DFT results

formula  system  functional  remark  result
Ru(tmm)(CO)3* → Ru(CO)3* + tmm* on the Ru(0001) surface  tmm: trimethylenemethane  rev-vdW-DF2  this method missed its lab check; DFT didn't follow the whole path  activation barrier from the adsorbed reactant 0.41 eV; energy of the transition state relative to the gas-phase reactant -2.99 eV
MoO2Br2* dissociation to MoOBr2* + O* on Br/Mo(110) with 3.6 Br atoms/nm²  1.12 nm² cell  RPBE//rev-vdW-DF2  the layer rearranges into a higher form than its reference, and a lower one may exist; it may split as it lands  activation barrier from the adsorbed reactant 0.61 eV